First-principles data

Calculations on the tetragonal Al3NiRu (110) surface (#107) (d_slab = 8.6 Å) with DFT-PBE (remark: doubtful: it includes the strain energy of another functional's geometry) yield a γ_surf of 1.52 J/m2.